Computed values

We ran r2SCAN meta-GGA on Ta4Mo3 in C2/m and found that its net magnetic moment μ is 0.00 Bohr magnetons per atom.
When Ba3ZnO4 in Pnma is calculated with r2SCANh, the net magnetic moment μ is 0.00 Bohr magnetons per atom.
We ran r2SCAN+U on KDyCu6O8 in Pm-3 (remark: 4f moments left out) and found that its net magnetic moment μ is 0.00 Bohr magnetons per atom.
We ran r2SCAN+rVV10 on HgSiSb2 in I-42d and found that its net magnetic moment μ is 0.00 Bohr magnetons per atom.
When Ba7As3 in P6_3mc is calculated with r2SCAN meta-GGA (remark: the magnetic order is undecided), the net magnetic moment μ is 0.10 Bohr magnetons per atom.
When ScCuSi in Pnma is calculated with r2SCAN meta-GGA, the net magnetic moment μ is 0.00 Bohr magnetons per atom.
We ran HSE06 hybrid DFT on Mg3Nb6O11 in P-3m1 and found that its net magnetic moment μ is 0.00 Bohr magnetons per atom.
We ran r2SCAN meta-GGA on Ca2AsI in R-3m and found that its net magnetic moment μ is 0.00 Bohr magnetons per atom.
We ran r2SCAN meta-GGA on Hf5Al3C in P6_3/mcm and found that its net magnetic moment μ is 0.00 Bohr magnetons per atom.
When ZnSnGeAsP in P1 is calculated with HSE06 hybrid DFT, the net magnetic moment μ is 0.00 Bohr magnetons per atom.
When KSnIO6 in P312 is calculated with HSE06 hybrid DFT, the net magnetic moment μ is 0.00 Bohr magnetons per atom.
We ran r2SCAN+rVV10 on Hg4ZnSe5 in R3m and found that its net magnetic moment μ is 0.00 Bohr magnetons per atom.